Simulation summary

We ran PBE0@PBE on the (001) wolframite-type indium orthoniobate surface (7.8 Å film) and found that its calculated Eg (direct) is 5.029 eV.
When Ba2TiSnO6 (space group Fm-3m) is calculated with PBEsol+U, the V/N is 13.3 Å³/atom.
When a two-dimensional (2D) nanosheet of 4H-stannic sulfide (space group P63mc, no. 186) (3 layers) is calculated with PET-OMAD-S+D3(BJ) (machine-learned potential), the cleavage energy Ecl is 0.53 J/m².
We ran PET-OMat-S (machine-learned potential) on CoNi6 (space group C2/m, no. 12) and found that its V/N is 10.8 Å³/atom.
When Sc4InAlGa2N8 (space group P2/m, no. 10) is calculated with DFT-r2SCAN, the V/N is 10.8 Å³/atom.
We ran revPBE on B2 ScCu (space group Pm-3m) and found that its DOS within ~0.2 eV of EF is 0.697 states/eV per atom and its Fermi velocity averaged over the Fermi surface is 4.847 10⁵ m/s.
When Al at the Sn position (Al_Sn) (site 1 of 2) in SnSi2Ge3 (space group P3m1, no. 156) (1 in 8) is calculated with DFT (LDA) (remark: doubtful), the total spin magnetic moment of the cell is 0.006 μ_B and the highest spin moment of any atom is 0.000 μ_B.
When Ga at the Ge position (Ga_Ge) in α-cristobalite germanium(IV) oxide (12.5% Ga) is calculated with DFT-PBEsol, the cell length a is 5.008 Å, the unit cell dimension c is 7.138 Å, the average bond length at the dopant site (4 nearest neighbors) is 1.836 Å and the change in cell volume per atom is 1.492 %.